Calculated properties

[r2SCAN+rVV10 shifted to the HSE06 gap] monoclinic Li2Pb3USe6 (C2/m): computed energy difference ΔE (absorption onset minus band gap) = 0.10 eV, optical absorption coefficient for vertical transitions at a wavelength of 589 nm = 3.5 per μm, ideal PCE at 0.5 μm absorber thickness (direct transitions only) = 16.4 %
[r2SCAN+U+rVV10 shifted to the HSE06 gap] trigonal KPuVBr6 (P-31c): computed energy difference ΔE (absorption onset minus band gap) = 0.07 eV, threshold energy for direct absorption of 10 per micrometer = 5.08 eV, optical absorption coefficient for vertical transitions at a wavelength of 589 nm = 0.00 per μm, ideal PCE at 0.5 μm absorber thickness (direct transitions only) = 5.4 %